We ran MACE-MPA-0 (machine-learned potential) on the rhombohedral trinickel diselenide (0001) surface [R32, No. 155] (19.0 Å thick) and found that its surface energy is 1.00 J/m².

When Si substituting for Al in Cu2ZnAlSe4 [I-42m] (1 in 4) is calculated with HSE06, the substitution energy is 0.64 eV.